DFT results

According to r²SCAN, the Mg2 S1 Se1(11-20) surface (space group R3m) has an ionisation energy of 6.43 eV.

According to r²SCAN, the O6 Ru1 Y3(0001) surface (space group R-3) has an ionisation energy of 4.05 eV.

According to r²SCAN, the pseudocubic Si3P4(100) surface (space group P-43m) has an ionisation energy of 5.34 eV.

At the r2SCAN+rVV10 level, the Mo1 Rb2 S4(001) surface (space group Pnma) shows an ionisation energy of 5.17 eV.